DFT results

Ti3Fe (space group Cmcm), neutral Ti vacancy (14-fold site), 24-atom cell, Fe-rich by r²SCAN+rVV10 (remark: doubtful: it includes the strain energy of another functional's geometry) => defect formation enthalpy ΔH_f 2.8 eV